Within r²SCAN+rVV10, the reaction [C4H9S]* + AlMe3 → Me* + [C4H9S]AlMe2* (AlMe3 = trimethylaluminium) at a full inhibitor layer of butanethiol (bound by BuSH → C4H9S* + ½ H2; 5.7 per nm²), less one molecule per cell, on clean Ru(0001) surface (1.57 nm² cell) is found to have a q<sub>Bader</sub> of the reacting Ru atom at the transition state of -0.33 e, a q<sub>Bader</sub> of the reacting S atom at the transition state of -0.42 e, a q<sub>Bader</sub> of the reacting Al atom at the transition state of 2.21 e and a q<sub>Bader</sub> of the reacting C atom at the transition state of -0.39 e.